Mg6AgGa [Fmmm] was studied in r²SCAN, where its density of states within about 0.4 eV of the Fermi level equals 0.343 states/eV per atom.
Within SCAN, a neutral Ti vacancy in TiSiGe [Fdd2] (36-atom cell) is found to have a density of states within about 0.4 eV of the Fermi level of 0.408 states/eV per atom.
Within PBEsol, a neutral Pt vacancy in Ti2RhPtCu2Al2 [P-4m2] (32-atom cell) is found to have a density of states within about 0.4 eV of the Fermi level of 0.626 states/eV per atom.
Within HSE03, the point defect In$_\text{Ag}$ in Mg$_{13}$Ag$_2$ [P$\bar{1}$] (1 out of 6) is found to have a density of states within about 0.4 eV of the Fermi level of 0.331 states/eV per atom.
Zr6RuBi2 [P31m] was studied in r²SCAN, where its density of states within about 0.4 eV of the Fermi level equals 0.856 states/eV per atom.
Within v2-sregTM, MgRh$_4$Al$_3$ [P4/mmm] is found to have a density of states within about 0.4 eV of the Fermi level of 0.182 states/eV per atom.
Within SOGGA, Ta$_2$NbW$_5$ [Pmm2] is found to have a density of states within about 0.4 eV of the Fermi level of 0.796 states/eV per atom.
Within MS0, neutral Ti on the Mo site (Ti(Mo)) (site 1 of 2) in WTiMo2Te8 [No. 1] (simulation box of 24 atoms) is found to have a density of states within about 0.4 eV of the Fermi level of 0.605 states/eV per atom.
The neutral point defect V$_\text{Au}$ (next to 3 Au, 4 Rh and 7 Zn) in Rh$_2$Au$_3$Zn$_4$ [P$\bar{3}$m1] (periodic cell with 36 atoms) was studied in r²SCAN, where its density of states within about 0.4 eV of the Fermi level equals 0.264 states/eV per atom.
PtSbS [P2$_1$3] was studied in LDA, where its density of states within about 0.4 eV of the Fermi level equals 0.426 states/eV per atom.
Within PBEsol, Sb substituting for Sn in SrCaPd4Sn2 [P-6m2] (1 in 8) (remark: doubtful: the cell isn't fully relaxed) is found to have a density of states within about 0.4 eV of the Fermi level of 0.486 states/eV per atom.
Within PBEsol, RuBiAs [P21/c] is found to have a density of states within about 0.4 eV of the Fermi level of 0.648 states/eV per atom.
The point defect Zn$_\text{Ni}$ in Zr$_4$NiGa [I422] (1 out of 4) was studied in PBEsol, where its density of states within about 0.4 eV of the Fermi level equals 1.124 states/eV per atom.
A neutral Sn-on-As antisite in Y10Sn3As3 [P-62m] (32-atom cell) was studied in HSE06, where its density of states within about 0.4 eV of the Fermi level equals 0.527 states/eV per atom.
ordered Sn$_{0.5}$Si$_3$Ge$_{2.5}$C [P1] was studied in r²SCAN, where its density of states within about 0.4 eV of the Fermi level equals 0.083 states/eV per atom.
Sb substituting for Te in Sc2GeTe [R3m] (1 in 7) was studied in r²SCAN, where its density of states within about 0.4 eV of the Fermi level equals 0.293 states/eV per atom.
The point defect Ga$_\text{Sn}$ in Ag$_4$Sn$_2$Se$_5$ [C2/m] (1 out of 6) was studied in r²SCAN, where its density of states within about 0.4 eV of the Fermi level equals 0.413 states/eV per atom.
The neutral point defect V$_\text{P}$ in BaPd$_4$BiP$_2$ [P4/mmm] (periodic cell with 32 atoms) was studied in PBEsol, where its density of states within about 0.4 eV of the Fermi level equals 0.624 states/eV per atom.
Within vdW-DF2, CoPtNi$_3$Al$_3$ [Amm2] is found to have a density of states within about 0.4 eV of the Fermi level of 0.670 states/eV per atom.
Li$_2$NiCuO$_4$ [P2/m] was studied in r²SCAN, where its density of states within about 0.4 eV of the Fermi level equals 0.161 states/eV per atom.
The neutral point defect B$_\text{i}$ in Ca$_2$Ir$_3$PdGe$_4$ [P$\bar{4}$m2] (periodic cell with 30 atoms) was studied in r²SCAN, where its density of states within about 0.4 eV of the Fermi level equals 0.450 states/eV per atom.
The point defect Ge$_\text{Sb}$ in MgNi$_2$Sb [Fm$\bar{3}$m] (1 out of 8) was studied in LDA, where its density of states within about 0.4 eV of the Fermi level equals 0.482 states/eV per atom.
The point defect Nb$_\text{Ti}$ (next to 4 Al and 8 Ti) in Ti$_5$Zn$_2$Al [I4/mmm] (1 out of 20) was studied in BEEF-vdW, where its density of states within about 0.4 eV of the Fermi level equals 1.060 states/eV per atom.
Within r2SCAN+SOC, the point defect Sr$_\text{Ba}$ in BaIn$_4$Ga$_3$ [P4/mmm] (1 out of 4) is found to have a density of states within about 0.4 eV of the Fermi level of 0.309 states/eV per atom.